First-principles data

the aqueous conversion of [La(C4H3O6)(H2O)6] (tricapped trigonal prismatic, singlet, ligand bound by 1 alcohol O, 1 alcohol OH and 1 carboxyl O, protonated at coordinated alcohol O) to [La(C4H3O6)(H2O)5] (dodecahedral, singlet, ligand bound by 1 alcohol O, 1 alcohol OH and 1 carboxyl O, protonated at coordinated alcohol O) (balanced by liquid water; ligand, in any protonation state: L-tartrate) was studied in LC-ωPBE-D3(BJ)/SMD//B3LYP-D4 with no outer waters (remark: not checked against measurements), where its ΔG⦵ at 25 °C equals -7.4 kJ/mol.

Within PBE0-D3(BJ)/SMD//B3LYP-D4 with no outer waters, the aqueous conversion of [Ge(C2H3NO2)(OH)3]⁻ (trigonal bipyramidal, singlet, ligand bound by 1 O on N and 1 carbonyl O) to [Ge(C2H4NO2)(OH)4]⁻ (trigonal bipyramidal, singlet, ligand bound by 1 O on N, protonated at amide N) (balanced by liquid water; ligand, in any protonation state: acetohydroxamate) (remark: not checked against measurements) is found to have a ΔG⦵ at 25 °C of 14.0 kJ/mol.

the aqueous conversion of [Ce(CH4N2O)(H2O)7]³⁺ (dodecahedral, doublet, ligand bound by 1 carbonyl O) to [Ce(CH4N2O)(H2O)8]³⁺ (capped square antiprismatic, doublet, ligand bound by 1 carbonyl O) (balanced by liquid water; ligand, in any protonation state: urea) was studied in PBE0-D3(BJ)/SMD//B3LYP-D4 with no outer waters (remark: not checked against measurements), where its ΔG⦵ at 25 °C equals 3.8 kJ/mol.

Within ωB97M-V/SMD//B3LYP-D4 with no outer waters, the aqueous conversion of [CrO2(C2O4)(H2O)] (distorted trigonal bipyramidal, singlet, ligand bound by 2 carboxyl O) to [CrO2(C2HO4)(OH)] (tetrahedral, singlet, ligand bound by 1 carboxyl O, protonated at carboxyl O) (balanced by liquid water; ligand, in any protonation state: oxalate) (remark: not checked against measurements) is found to have a ΔG⦵ at 25 °C of 0.4 kJ/mol.